First-principles data

LaPd2Sn2 (C2/m), (010) surface, 10.2 Å film; DFT-PBEsol; specific surface energy 1.30 J/m2
cubic Hg3Te2Cl2 (No. 199); DD-RSH-CAM; calculated widest gap in the density of states around E_F 3.397 eV; calculated energy separation between the highest filled and lowest empty states 3.397 eV; vs expt.: band gap 3.0 eV
Cd4HgS4Te (Cm), (010) surface, 8.4 Å film; HISS; electron affinity 3.91 eV
Bi2Pt2O7 (Fd-3m), As substituting for Bi, 1 in 8; optPBE-vdW (remark: doubtful: it includes the strain energy of another functional's geometry); substitution energy E_sub 1.02 eV
rhombohedral Co3NiCu3 (No. 160), (11-20) surface, 3.7 Å slab; DFT-PBEsol; net magnetization 0.89 μB/atom
tetragonal Mg5Au4Ge (No. 123); DFT-r2SCAN; formation energy from the elements -0.50 eV/atom
trigonal Nb2Se3 (No. 156); optB88-vdW (remark: doubtful: it includes the strain energy of another functional's geometry); formation energy from the elements -0.79 eV/atom
rhombohedral KSrBr3 (No. 148), Se-for-Br substitution (Se_{Br}), dopant: Se, 4.17%; DFT-PBEsol; total spin moment per cell 1 μB; largest local magnetic moment (spin contribution) 0.735 μB
Fe2Hf3Si4 (C2/m); HISS; average DOS within approximately ±0.4 eV of the Fermi level 0.268 states/eV per atom
WSn3S4Se4 (Cm); WC; average DOS within approximately ±0.4 eV of the Fermi level 0.386 states/eV per atom
La5Ag2Zn (I4/mcm); AM05; average DOS within approximately ±0.4 eV of the Fermi level 1.224 states/eV per atom
triclinic SiAsS (No. 2), ultrathin sheet, thickness 1 layer; revTPSS (remark: doubtful: it includes the strain energy of another functional's geometry); formation energy from the elements -0.34 eV/atom
monoclinic VSn2PtSe8 (No. 10); rVV10; average DOS within approximately ±0.4 eV of the Fermi level 0.479 states/eV per atom; spin polarization around the Fermi energy 40.30 %; largest local magnetic moment (spin contribution) 1.394 μB
trigonal Co2Ni3Cu (No. 164); EAM (force field); bulk modulus K 172 GPa
tetragonal SrMg4Pd2 (No. 136), Ni-for-Pd substitution (Ni_{Pd}), on 1 of 8 sublattice sites; DFT-HSE06; average DOS within approximately ±0.4 eV of the Fermi level 0.363 states/eV per atom
tetragonal MgCu2SbS4 (No. 121), neutral Mg vacancy defect (Vac_{Mg}), 32-atom simulation cell, with respect to the elemental phases; MACE-MPA-0 (machine-learned potential); ΔE_f 2.57 eV
FeSi2 (P4/mmm); DFT-PBEsol; average DOS within approximately ±0.4 eV of the Fermi level 0.408 states/eV per atom
trigonal CdZn2S2Te (No. 156), (11-20) surface, 6.1 Å slab; DFT-HSE06; ionization energy 6.10 eV
monoclinic Ca3Y3P3Te2S (No. 8); DFT-HSE06; calculated electronic band gap 1.22 eV
Mn4Fe2GeSi (P-4m2); DFT-r2SCAN (remark: doubtful); average DOS within approximately ±0.4 eV of the Fermi level 0.458 states/eV per atom; spin polarization around the Fermi energy 67.05 %; largest local magnetic moment (spin contribution) 3.260 μB
RbMgSbBr6 (P312); HSEsol (remark: doubtful); effective mass of electrons 0.96 mₑ
tetragonal WCo3Al2 (No. 123); optB88-vdW; calculated electronic band gap 0.00 eV
L12 NbRu3 (No. 221), Al-for-Nb substitution (Al_{Nb}), dopant: Al, 25%; r2SCAN+SOC; average DOS within approximately ±0.4 eV of the Fermi level 1.098 states/eV per atom
pyrite-type PdN2 (Pa-3), Y substituting for Pd, 1 in 8; PET-OMat-S (machine-learned potential); substitution energy E_sub -3.70 eV
monoclinic SiO2 (No. 15), Ir-for-Si substitution (Ir_{Si}) (site 2 of 2), on 1 of 18 sublattice sites; DFT (LDA); total spin moment per cell 1 μB; largest local magnetic moment (spin contribution) 0.557 μB
hexagonal LaRhGa (No. 194); DFT-r2SCAN; cell parameter a 4.362 Å; lattice constant c 8.105 Å; calculated density 7.748 g/cc; average distance from each atom to its closest neighbor 2.756 Å; minimum interatomic distance 2.518 Å
tetragonal RuGeSi (No. 129), (001) surface, 5.4 Å slab; vdW-DF2; work function Φ 4.80 eV
monoclinic BiIn3Sb2Te9 (No. 8); PET-OMat-S (machine-learned potential) (remark: doubtful: it includes the strain energy of another functional's geometry); formation energy from the elements -0.20 eV/atom
NiAs-type PtSn (No. 194), Ge-for-Sn substitution (Ge_{Sn}), dopant: Ge, 6.25%; DFT-r2SCAN; average DOS within approximately ±0.4 eV of the Fermi level 0.338 states/eV per atom
monoclinic SnGe2SeTe2 (No. 8), (010) surface, 4.2 Å slab; DFT-PBEsol; ionization energy 4.58 eV
trigonal Ba3ScIr2O9 (No. 164); HSE03; largest local magnetic moment (spin contribution) 0.879 μB
orthorhombic BaIn2S2Se2 (No. 66), As-for-S substitution (As_{S}), on 1 of 8 sublattice sites; DFT-PBEsol; substitution energy E_sub 2.29 eV